{"compound": "Ag5MnTe6", "space_group": "#12", "method": "r2SCAN+rVV10", "density of states at the Fermi level with spin-orbit coupling [per eV per atom]": 0.48}
{"compound": "SrBi(CO3)2", "space_group": "#15", "method": "r2SCAN", "unscreened intraband plasma energy [eV]": 2.41, "lowest of the three principal unscreened plasma energies [eV]": 0.23, "lowest plasmon energy ħω_pl [eV]": 2.62, "extent of the optically clear region above the plasmon energy [eV]": 1.01, "fraction of incident sunlight absorbed by an opaque specimen [%]": 66, "visible light transmission (VLT) through a 10 nm film [%]": 99}
{"compound": "Sr3LaTe4", "space_group": "#65", "method": "r2SCAN+rVV10", "real part of the relative permittivity at 633 nm": 4.4, "imaginary part of the dielectric function at 633 nm": 0.58}
{"compound": "Mg4NiIn", "space_group": "#71", "method": "r2SCAN", "C11 [GPa]": 102, "C12 [GPa]": 27.8, "C13 [GPa]": 13.8, "C22 [GPa]": 77.8, "C23 [GPa]": 39.0, "C33 [GPa]": 97.1}
{"compound": "Zr4InGe7", "space_group": "I-4m2", "method": "r2SCAN", "C11 [GPa]": 221, "C12 [GPa]": 90.3, "C13 [GPa]": 60.9, "C33 [GPa]": 178, "C44 [GPa]": 70.0, "C66 [GPa]": 107}
{"compound": "Bi3AsTe3S3", "space_group": "#160", "method": "HSE06", "calculated lowest direct bandgap [eV]": 0.40, "calculated fundamental gap including spin–orbit effects [eV]": 0.00}
{"compound": "CsBeUN3", "space_group": "P21/m", "method": "r2SCAN shifted to the HSE06 gap", "E_onset (direct absorption, α = 1/μm) [eV]": 2.91, "calculated E_onset − E_g [eV]": 0.32, "E_onset (direct absorption, α = 10/μm) [eV]": 3.28, "α_direct at λ = 589 nm [per μm]": 0.00, "limiting efficiency of a 0.5-micrometre-thick solar cell based on the direct absorption spectrum [%]": 5.5}
{"compound": "Cu3POSe3", "space_group": "#8", "method": "r2SCAN", "effective hole mass parallel to b [mₑ]": 0.40, "effective mass of holes at 20° to the bc-plane normal [mₑ]": 0.70, "hole mass 20° off the c-axis [mₑ]": 1.6}
{"compound": "CdSiTeO6", "space_group": "#163", "method": "HSE06", "calculated lowest direct bandgap [eV]": 4.52, "calculated fundamental gap including spin–orbit effects [eV]": 4.38, "calculated minimum vertical band gap in the presence of SOC [eV]": 4.52}
{"compound": "Cs4GeS4", "space_group": "#137", "method": "r2SCAN+rVV10 shifted to the HSE06 gap", "E_onset (direct absorption, α = 1/μm) [eV]": 4.04, "calculated E_onset − E_g [eV]": 0.39, "E_onset (direct absorption, α = 10/μm) [eV]": 4.49, "α_direct at λ = 589 nm [per μm]": 0.00, "limiting efficiency of a 0.5-micrometre-thick solar cell based on the direct absorption spectrum [%]": 0.1}
{"compound": "Zr3AuN", "space_group": "#221", "method": "r2SCAN", "principal EFG component V_zz at the Zr site [×10²¹ V/m²]": -14.3, "η_Q(Zr)": 0.00, "Zr quadrupolar coupling magnitude [MHz]": 60.8, "highest nuclear quadrupole resonance frequency of zirconium [MHz]": 18.2, "principal EFG component V_zz at the Au site [×10²¹ V/m²]": 0.00, "principal EFG component V_zz at the N site [×10²¹ V/m²]": 0.00}
{"compound": "PdInGa3", "space_group": "P21/m", "method": "r2SCAN", "Pd 4d orbital occupancy per atom": 9.2, "barycentre of the filled part of the Pd 4d band referenced to the Fermi energy [eV]": -4.05, "In 5s orbital occupancy per atom": 1.2, "barycentre of the filled part of the In 5s band referenced to the Fermi energy [eV]": -4.86, "In 5p orbital occupancy per atom": 1.7, "barycentre of the filled part of the In 5p band referenced to the Fermi energy [eV]": -3.85}
{"compound": "BaNi5Sb2", "space_group": "#71", "method": "r2SCAN", "optical reflectivity R at 450 nm [%]": 42, "optical reflectivity R at 550 nm [%]": 47, "optical reflectivity R at 633 nm [%]": 56, "optical reflectivity R at 650 nm [%]": 57}
{"compound": "Hf2ZrBi", "space_group": "#123", "method": "r2SCAN", "real part of the relative permittivity at 633 nm": 10, "imaginary part of the dielectric function at 633 nm": 19}
{"compound": "ScCrP", "space_group": "#189", "method": "r2SCAN", "formation energy per atom [eV atom⁻¹]": -1.0}
{"compound": "Y2Pd2B2CN", "space_group": "#99", "method": "r2SCAN", "real part of the relative permittivity at 633 nm": 4.8, "imaginary part of the dielectric function at 633 nm": 9.1}
{"compound": "LaRuRh2Ga4", "space_group": "#166", "method": "r2SCAN", "average volume per atom [Å3/atom]": 17}
{"compound": "Ni3CuN", "space_group": "#221", "method": "r2SCAN", "unscreened intraband plasma energy [eV]": 3.95, "lowest plasmon energy ħω_pl [eV]": 12.33, "−ε′/ε″ (633 nm)": 0.14, "fraction of incident sunlight absorbed by an opaque specimen [%]": 46, "visible light transmission (VLT) through a 10 nm film [%]": 49, "avg. Im ε_inter for λ from 800 to 2500 nm": 34}
{"compound": "Sr2PtZn4Ge3", "space_group": "#115", "method": "r2SCAN", "Pt 5d orbital occupancy per atom": 9.4, "barycentre of the filled part of the Pt 5d band referenced to the Fermi energy [eV]": -3.06, "Zn 3d orbital occupancy per atom": 10, "barycentre of the filled part of the Zn 3d band referenced to the Fermi energy [eV]": -7.64, "Ge 4s orbital occupancy per atom": 1.7, "barycentre of the filled part of the Ge 4s band referenced to the Fermi energy [eV]": -8.71}
{"compound": "Mn2FeCo2IrAl2", "space_group": "#115", "method": "r2SCAN", "Ir 5d orbital occupancy per atom": 8.2, "barycentre of the filled part of the Ir 5d band referenced to the Fermi energy [eV]": -3.36, "Al 3p orbital occupancy per atom": 2.6, "barycentre of the filled part of the Al 3p band referenced to the Fermi energy [eV]": -3.77}
{"compound": "LiAgZrF6", "space_group": "#163", "method": "r2SCAN with spin–orbit coupling", "valence-band spin-splitting energy [meV]": 0.00, "valence-band spin-splitting coefficient α [eV Å]": 0.00, "conduction-band spin splitting Δ_c [meV]": 0.00, "conduction-band spin-splitting coefficient α [eV Å]": 0.00}
{"compound": "Cr4OF11", "space_group": "#1", "method": "r2SCAN+U", "average volume of chromium atoms by Bader partitioning [Å3]": 7.3, "average volume of oxygen atoms by Bader partitioning [Å3]": 13.3, "average volume of fluorine atoms by Bader partitioning [Å3]": 12.7}
{"compound": "C7H7Br", "space_group": "#4", "method": "r2SCAN+rVV10", "DOS effective mass m_d* of the conduction band [mₑ]": 4.7, "N_C (300 K) [per cm³]": 2.6e+20, "ΔE to next CB [eV]": 0.00, "effective mass of holes [mₑ]": 1.4, "m_dh* [mₑ]": 3.9, "valence-band effective DOS at 300 K [per cm³]": 1.9e+20}
{"compound": "HoRu4B4", "space_group": "#142", "method": "r2SCAN", "avg. Im ε_inter for λ from 800 to 2500 nm": 29}